Computed values

Crystal	Symmetry	Method	Remark	Energy difference ΔE with respect to the P4̄m2 ordered configuration [meV atom⁻¹]
Ti2CrCoPt2Al2	F222	TM	doubtful: it includes the strain energy of another functional's geometry	63.02
ordered Hg₀.₅Cd₀.₅Se₀.₅Te₀.₅	Fmm2, orthorhombic	PBE0-1/3	doubtful: it includes the strain energy of another functional's geometry	-0.870